Calculated properties

With r2SCAN, we obtain for a P-on-O substitution (next to 2 Ba and 2 La) in BaLa2O4 (#63) (6.25% P doping) a lattice constant a of 3.618 Å, a lattice constant b of 12.17 Å, a lattice constant c of 12.27 Å, a mean distance from the doped site to its 4 nearest neighbours of 2.979 Å and a change in volume per atom of 4.850 %.
With r2SCAN, we obtain for Nb substituting for Zr (site 1 of 3) in ZrVN2 (P3m1) (16.7% Nb) a lattice constant a of 3.113 Å, a lattice constant c of 14.69 Å, a mean distance from the doped site to its 6 nearest neighbours of 2.204 Å and a change in volume per atom of -1.111 %.
Calculations on a Hf-on-Ti substitution (next to 6 Al and 6 Ti) in titanium aluminide (TiAl) (#51) (1 out of 16) with r2SCAN yield a lattice constant a of 5.840 Å, a lattice constant b of 3.921 Å, a lattice constant c of 5.735 Å, a mean distance from the doped site to its 12 nearest neighbours of 2.882 Å and a change in volume per atom of 1.032 %.
With PBEsol, we obtain for InGa2NAs2 (#1) a lattice constant a of 3.784 Å, a lattice constant b of 5.375 Å, a lattice constant c of 6.653 Å, a density of 5.859 g/cm³, a mean distance to the nearest neighbour of 2.176 Å and a mean distance from Ga to its nearest neighbour of 2.032 Å.